{"formula": "β-silicon nitride", "sg": "P6_3/m, #176", "case": "Sb at the N position (SbN), charge -3, spin 1/2, on the N site with 3 Si at a mean 1.74 Å, about C1 symmetry, nucleus: N with 3 Si at 1.71 to 1.78 Å, 4.25 Å from the atom with the most spin", "xc": "HSE06", "remark": "this charge is never the stable one", "¹⁴N principal hyperfine coupling constant (smallest in magnitude) [MHz]": 12.5, "nitrogen-14 hyperfine interaction tensor eigenvalue with the middle absolute value [MHz]": 12.7, "largest-magnitude principal value of the ¹⁴N hyperfine tensor [MHz]": 18.2, "core-polarization correction to the ¹⁴N Fermi-contact hyperfine coupling [MHz]": -1.53}
{"formula": "Pca2₁ ZrO2 with 6.25% Gd on cation sites, compensated by vacancies on 1.56% of O sites", "case": "(111) film at -2% biaxial strain, one quasi-random Zr30Gd2O63 cell, uniform polarization reversal with the polar and spacer layers swapping roles", "xc": "HSE06 on r²SCAN+rVV10 geometries", "remark": "not checked against measurements; the polar phase is strongly distorted", "ferroelectric switching barrier [meV per formula unit]": 24.3}
{"formula": "monoclinic HfO2", "sg": "P21/c", "case": "Ca on Hf's site next to N on O's site, charge +2, at a 3-fold site of O, C1 symmetry, local vibrational mode: the 2nd highest of 2, an asymmetric O-N-O stretch", "xc": "r2SCAN", "remark": "its lab check passed, but had no case like this", "harmonic wavenumber shift Δν for ¹⁵N-for-¹⁴N substitution at the defect's nitrogen atom [1/cm]": -15.6, "¹⁶O → ¹⁸O isotope shift of the harmonic frequency for an O atom 1.38 Å from the defect N atom [1/cm]": -13.3}
{"formula": "an O vacancy with added NH near the interface of amorphous Al2O3 on amorphous InGaZnO4", "case": "1.5 Å into the amorphous InGaZnO4 from interface 1", "xc": "HISS", "remark": "one site in one model; a metastable level in HSE06; the passivant doesn't stay bonded at the defect; includes a wider rearrangement of the stack; the same calculation in HSE06 missed its lab check", "trap energy ET − EV for the +4/+3 transition, with respect to the a-InGaZnO4 valence band [eV]": 1.83}
{"formula": "intact O2 molecule in the interstitial space of amorphous In–Ga–Zn oxide (In/Ga/Zn = 1/1/2)", "case": "at a site beside a void where it rests at charge 0 as a triplet O2 molecule, with O bonded to no metal, and O bonded to no metal", "xc": "DD-PBE0", "remark": "a learned potential made the glass; not checked against measurements, and a related check on crystals missed; one site in one model", "(0/2-) charge transition level below the CBM [eV]": 0.76, "(0/-) charge transition level below the CBM [eV]": 0.79, "(-/2-) charge transition level below the CBM [eV]": 0.74}
{"formula": "unsupported (100) nanosheet comprising 6 cationic layers of antipolar Pbca-ZrO2", "case": "indexed on a 10.1 × 5.3 × 5.1 Å cell, with 2 × (O replaced by NH) on each face per 27 Å² cell", "xc": "r²SCAN+rVV10", "remark": "not checked against measurements", "mean bond length of N bound to 4 cations (inside the film) [Å]": 2.11, "mean Bader charge of N bound to 4 cations (inside the film) [e]": -1.64}
{"formula": "oxygen vacancy near the Al2O3/GaN(0001) interface", "case": "2.9 Å into the amorphous Al2O3 from interface 2, the N face, (000-1), of GaN against Al2O3, at a site bonded to 3 Al", "xc": "TASK", "remark": "one site in one model; includes a wider rearrangement of the stack; a lower structure may be missing; the same calculation in HSE06 missed its lab check", "effective correlation energy U_eff at charge state +1 [eV]": -0.39}
{"formula": "GaEt3 adsorbed on a free monolayer of WSe2", "case": "coverage 0.66 per nm², intact", "xc": "r²SCAN+rVV10", "shortest nonbonded Ga···Se distance between adsorbate Ga and surface Se [Å]": 3.25}